First-principles data

Compound  Case  Functional  Remark  Ne Bader charge [e]  Maximum displacement magnitude among the glass matrix atoms [Å]  Distortion energy of the glass matrix [eV]
amorphous Zr2Al2O7  one Ne atom, at one cell's lowest site, centred 2.55 Å from the nearest atom of the undisturbed glass, closest contact Ne to O 2.61 Å, at rest  r2SCAN+rVV10  a learned potential made the glass  -0.05  0.07  0.04